Simulation summary

formula, space group, system, theory, result
Pd2PtIn, #139, -, r²SCAN, volume 16.1 A^3/atom
Li2PdSn2, #141, -, r²SCAN, volume 19.6 A^3/atom
Y4CuS3, #139, -, linear response in PBEsol, electron-phonon coupling constant λ 0.39
K2Sn(BO3)2, #166, -, r²SCAN, clamped-ion dielectric permittivity ε(∞) 2.84
NaZn2Ge2, #139, -, GGA-PBE, volume 19.7 A^3/atom
MgHf2N3, #160, -, GGA-PBEsol, calculated density 9.78 g/cm³; N(E_F) 0.18 per eV per atom
Rb2Bi2Al2O7, P-3m1, -, r²SCAN, maximum phonon frequency ω_max at the Gamma point (no NAC) 953 cm⁻¹; ν (strongest IR line) 721 cm⁻¹; IR intensity ratio I_max/ΣI 62 %; integrated molar absorption coefficient of the strongest IR line 4378 km/mol per formula unit; ΣI_IR/V (all modes) 29.09 km/mol per Å³
PdAs2, Pa-3, -, r²SCAN, solar absorptance α_s (flat surface) 42 %; plasmonic figure of merit −ε′/ε″ at 532 nm 0.00; reflectivity at 532 nm 59 %; daylight transmittance at a film thickness of 10 nm 13 %; absolute reflectance anisotropy between polarizations at 532 nm 0 points
Lu2B2N, #166, NM calculation, r²SCAN, volume 12.0 A^3/atom
4Hb-TaS2, P63/mmc, -, r²SCAN, majority-minus-minority spin polarisation of the current 0.0 %; lowest intraband plasma frequency over all polarization directions 1.09 eV; largest principal plasma frequency 4.25 eV; resistivity–MFP product 17.1 10⁻¹⁶ Ω m²; ρ_0λ along the optimal transport axis 11.8 10⁻¹⁶ Ω m²; highest ρλ among the transport axes 178.5 10⁻¹⁶ Ω m²
ThGeP2N6, P1, -, "r2SCAN, of the electrons alone, at long wavelengths", refr. index 2.410; birefringence 0.055
TiCrRu2As2, R3m, -, HSE, calculated band-gap energy 0.81 eV